According to PBEsol+DMFT, Zr3Ti2VCu2 [C2] (on the lattice of Zr3Ti2VPd2) has a largest long-lived d-shell local moment in the paramagnetic state of 1.048 Bohr magnetons, an instantaneous d-shell moment (maximum over sites) of 2.232 Bohr magnetons and a quasiparticle mass enhancement factor m*/mb of 1.425. At the PBEsol+DMFT level, Rb3RhH6 [Fm-3m] (at a pressure of 1.5 GPa) shows a largest long-lived d-shell local moment in the paramagnetic state of 0.048 Bohr magnetons and an instantaneous d-shell moment (maximum over sites) of 1.053 Bohr magnetons. According to PBEsol+DMFT, Co4PdAl5 [P4/mmm] has a largest long-lived d-shell local moment in the paramagnetic state of 0.153 Bohr magnetons, an instantaneous d-shell moment (maximum over sites) of 1.321 Bohr magnetons and a quasiparticle mass enhancement factor m*/mb of 1.313. According to PBEsol+DMFT, ordered VS0.5Se1.5 [Pmn21] (+1.5% (001) biaxial strain) has a largest long-lived d-shell local moment in the paramagnetic state of 0.760 Bohr magnetons, an instantaneous d-shell moment (maximum over sites) of 1.942 Bohr magnetons and a quasiparticle mass enhancement factor m*/mb of 1.708. At the PBEsol+DMFT level, RuPt [Pmma] shows a largest long-lived d-shell local moment in the paramagnetic state of 0.302 Bohr magnetons, an instantaneous d-shell moment (maximum over sites) of 1.631 Bohr magnetons and a quasiparticle mass enhancement factor m*/mb of 1.213. At the PBEsol+DMFT level, Nb2Pt [I4/mcm] shows a largest long-lived d-shell local moment in the paramagnetic state of 0.106 Bohr magnetons, an instantaneous d-shell moment (maximum over sites) of 1.750 Bohr magnetons and a quasiparticle mass enhancement factor m*/mb of 1.110. At the PBEsol+DMFT level, Fe6PtNi [Fm-3m] (+2.25% (110) biaxial strain) shows a largest long-lived d-shell local moment in the paramagnetic state of 1.854 Bohr magnetons, an instantaneous d-shell moment (maximum over sites) of 2.420 Bohr magnetons and a quasiparticle mass enhancement factor m*/mb of 4.216. According to PBEsol+DMFT, Ca4Hf3TiO11 [Pm] has a largest long-lived d-shell local moment in the paramagnetic state of 0.973 Bohr magnetons and an instantaneous d-shell moment (maximum over sites) of 1.492 Bohr magnetons.